| Crystal | Symmetry | Case | Theory | net magnetization [μB per atom] |
|---|---|---|---|---|
| MoS4Te | P2/m | +3% (100) biaxial strain, out-of-plane dimension fixed | PBEsol+SOC | 0.3 |